{"compound": "Al₀.₂₅Ga₀.₇₅N coherently grown on (0001)-oriented GaN", "system": "N atom (bonded to 1 H at 1.00 Å and 3 Ga at 1.95 Å; bonded to the added H; 1.2 Å into the Al0.25Ga0.75N from the interface at the Ga face (0001) of GaN) at interstitial H (charge +1; 0.2 Å into the Al0.25Ga0.75N from the interface at the Ga face (0001) of GaN) in a stack", "method": "r2SCAN ΔSCF on HSE06 geometries", "remark": "atoms' shifts narrowly missed their lab check; one small model of the interface; the alloy is an ordered stand-in", "ΔBE (N 1s, same atom, with defect minus without) [eV]": 1.26}
{"compound": "interstitial H in amorphous In-Ga-Zn oxide (In:Ga:Zn = 2:1:1)", "system": "171-atom sample no. 4", "method": "HSE06 + transition-state theory with r2SCAN prefactors", "remark": "a learned potential made the glass; the activation energy is too high, to judge by measurements", "log10 of the frequency factor D0 for diffusion in cm²/s, charge +1, 100–400 °C": -2.7}
{"compound": "Hf_Si near the interface of amorphous SiO₂ capped with orthorhombic Hf₀.₅Zr₀.₅O₂(100)", "system": "within a-SiO₂, 1.0 Å beyond interface 2, first shell of 5 O", "method": "TASK", "remark": "one site in one model; a metastable level in HSE06; involves a charge at which the stack's own anions bond to each other; the same calculation in HSE06 missed its lab check", "position of the +2/+1 level above the valence-band top of orthorhombic Hf₀.₅Zr₀.₅O₂ [eV]": 1.23}
{"compound": "*CHN(CH)CHCHN → *CHN(C)CHCHN + *H on the Co/Si-terminated CoSi₂(110) facet", "method": "RPBE//rev-vdW-DF2", "remark": "not checked against measurements; the surface itself rearranges", "ΔE of reaction with adsorbates at infinite separation [eV]": 0.55}
{"compound": "an extra Ca atom in phosphosilicate glass with one P to eight Si", "system": "charge +1, Fermi level at mid-gap, mean over cells' lowest sites", "method": "DD-PBE0 on r2SCAN geometries", "remark": "not checked against measurements; the glass is a bond-switching model; charge or spin leaves the guest in some cells", "formation energy with μ_Ca set to the energy of an isolated Ca atom [eV]": -3.57}
{"compound": "MgZn3Se4", "space_group": "P-43m", "system": "Sb on Se's site, an ordered alloy", "method": "r2SCAN with HSE06 band edges", "remark": "a charge may not be stable; a further charge may be stable; this method missed its lab check", "most positive stable charge state [e]": 4}
{"compound": "bare In0.5Ga0.5As(110)", "system": "surface Ga atom (bonded to 3 As, and to F of the adsorbate; 2.7 Å below the adsorbate-free surface's top heavy atom) beside reacted NF3 (split into F2N (on As) and F (on Ga and In)), coverage 0.69 per nm²", "method": "PBEsol ΔSCF on r2SCAN+rVV10 geometries", "remark": "its lab check passed, but had no case like this; the alloy is an ordered stand-in; other products may be lower", "Ga 2p3/2 relative binding energy (substrate line set to zero) [eV]": 0.25}
{"compound": "the reaction cyclo[CH2CHCHCHCHCH]* → C6H6* + H* on Mo/Si-terminated tetragonal MoSi2(110)", "method": "optB88-vdW//rev-vdW-DF2", "remark": "not checked against measurements", "ΔE of reaction with adsorbates at infinite separation [eV]": -0.01}
{"compound": "gaseous TeS", "system": "name: tellurium monosulfide", "method": "binary-encounter-Bethe (BEB) theory on G0W0 levels//ωB97X-D3(BJ)", "remark": "not checked against measurements", "kiz (Maxwellian, Te = 2 eV) [m³/s]": 6.3e-16, "kiz (Maxwellian, Te = 3 eV) [m³/s]": 4.1e-15, "kiz (Maxwellian, Te = 5 eV) [m³/s]": 2.2e-14, "kiz (Maxwellian, Te = 10 eV) [m³/s]": 8.9e-14}
{"compound": "twin boundary on the (415̄3) plane of WC-type TaN", "method": "r²SCAN", "remark": "not checked against measurements; a lower structure may exist", "GBE [J m-2]": 3.123, "interfacial excess volume per unit area [Å]": 0.77}
{"compound": "thermal atomic layer deposition of iridium on the Ir(211) surface from Ir(EtCp)(cod) followed by N₂H₄", "system": "doses: 10 Pa for 2 s then 100 Pa for 10 s, with 5 s purges, cod: 1,5-cyclooctadiene", "method": "a mean-field microkinetic model on RPBE//rev-vdW-DF2 (worse than guessing on published processes)", "remark": "this model missed its lab check; every site acts as a step edge in the model; the precursor already loosens a ligand as it lands; the model has no sink for the precursor's carbon, so any that stays limits growth", "low-temperature edge of the ALD window for temperatures scanned from 50 to 400 °C [°C]": 375}
{"compound": "Ni₂Si", "space_group": "Pnma, No. 62", "system": "Ru diffusion by exchange with a vacancy, substitutional on the Ni site, paired with a Ni vacancy, b < a < c setting, chemical potentials limited by the elemental phases or spontaneous vacancy formation, competing compounds neglected", "method": "RPBE on r2SCAN geometries", "remark": "the same calculation in r2SCAN missed its lab check; diffusion in real samples may be far faster", "activation energy of diffusion with equilibrium vacancies, Ni-rich [eV]": 2.37, "activation energy of diffusion with equilibrium vacancies, Si-rich [eV]": 1.59}
{"compound": "surface step Si₃H₈(ads) → SiH₃SiH₂(ads) + SiH₃(ads) on Co/Si-terminated CoSi(100) with a preadsorbed Cp coverage of 1.9 nm⁻²", "system": "in-plane cell area 1.56 nm²", "method": "harmonic transition-state theory on r2SCAN+rVV10//rev-vdW-DF2", "remark": "the same calculation in rev-vdW-DF2 missed its lab check on clean surfaces' barriers; the slab's lower magnetic state isn't used", "log10 of the reverse reaction rate per site in s⁻¹ at unit coverages and 300 °C": 1.1, "log10 of the reactive uptake coefficient at 300 °C, excluding site blocking by the layer": 0.0}
{"compound": "beta-Si3N4", "space_group": "P63/m", "system": "interstitial Ag, charge -2, spin 1/2, about Cs symmetry, nucleus: N with 3 Si at 1.69 to 1.83 Å, 1.83 Å from the atom with the most spin, mean of 2 alike", "method": "r2SCAN on HSE06 geometries", "remark": "this charge is never the stable one", "¹⁴N quadrupole coupling constant e²qQ/h [MHz]": -1.99, "Voronoi spin population of the atom [electrons]": 0.032}
{"compound": "amorphous indium-gallium oxide (3:1 In:Ga)", "system": "O atom (bonded to 1 In and 2 Ga; 3.16 Å from the defect) at an O vacancy with one H 2.6 Å away (charge -1; as H on metal; the missing O was bonded to 3 In; the metals nearest to the vacant site are In at 1.6 Å, In at 2.2 Å, In at 2.5 Å, In at 2.8 Å and Ga at 3.0 Å)", "method": "LAK on r2SCAN geometries", "remark": "such values missed their lab check; a learned potential made the glass; it may ionize in a larger cell; metals trap two of the electrons, and in HSE06 such forms are almost never as stable as charge +1", "¹⁷O quadrupole coupling constant (C_Q) [MHz]": 5.63}
{"compound": "a Si dangling bond (backed by two Si and one O) with added Cl near the interface of HfSiO4 on Si(001)", "system": "0.7 Å into the Si from interface 1, the upper (001) face of Si against HfSiO4", "method": "r²SCAN", "remark": "one site in one model; the site was built around H, so may be tight; a lower structure may be missing; not checked against measurements", "chlorine binding energy (positive when bound, relative to the free atom) for a charge-conserving reaction at q = 0 [eV]": 4.01, "BE relative to gas-phase atomic Cl (EF − EV = 0 in Si, positive = favorable binding) [eV]": 3.96, "energy required to remove Cl as a free atom with EF at the center of the Si bandgap [eV]": 4.01, "dissociation energy to release a free Cl atom with the Fermi level at the CBM of Si (positive if bound) [eV]": 4.01}